Calculated properties

With vdW-DF2, we obtain for the F atom adsorbed on H-terminated Ru(0001) (one H per fcc hollow) (coverage of 0.99 × 10¹⁴ cm⁻²) (remark: at best metastable, as a reacted form is lower in r2SCAN+rVV10) a shortest F-Ru bond length between adsorbate and surface of 2.03 Å.